Calculated properties

K2NiF4-type barium orthostannate, -1.5% equibiaxial strain in (001) by PBEsol -> lowest optical phonon at the zone centre (negative if imaginary) 94.34 cm⁻¹